Computed values

| Compound | Symmetry | Case | Method | Result |
|---|---|---|---|---|
| Gd2 O9 W2 | P2_1/c | - | r2SCAN+U, with HSE06's ε∞ | static dielectric constant κ 27.1 |
| Ni6 O7 | P-1 | - | Boltzmann equation in r2SCAN+U | relative contribution of phonon coherences to the lattice thermal conductivity at 300 K (BTE, r2SCAN+U) 6.54 %; r2SCAN+U average phonon linewidth-to-frequency ratio at 300 K 1.6 % |
| CdBe4Te5 | I-4 | temperature: 300 | r2SCAN+rVV10 | c-axis lattice thermal conductivity at 300 K from the Boltzmann transport equation with r2SCAN 11.40 W m-1 K-1 |
| LaZnSn | P63/mmc | - | r²SCAN | magnetic moment 0.00 μB/atom |